scheelite LLF
functional: BEEF-vdW
compression modulus: 79 GPa
expt.: bulk modulus 85 GPa (tetragonal I4_1/a, Birch-Murnaghan fit to experimental P-V data)

monoclinic magnesium tungsten oxide
functional: revPBE
formation energy from the elements: -2.28 eV/atom
expt.: formation enthalpy -345.2 kcal/mol (298 K)

scheelite-type calcium molybdate
functional: LAK
C33: 136 GPa
C44: 39.8 GPa
C66: 50.1 GPa
expt.: C33 126.5 GPa (tetragonal, single crystal, 298 K), C44 36.9 GPa (tetragonal 4/m, single crystal), C66 46.1 GPa (single crystal, 293 K)

tetragonal AgHf (space group P4/nmm)
functional: r2SCAN+D4
atomic volume: 19.2 Å³/atom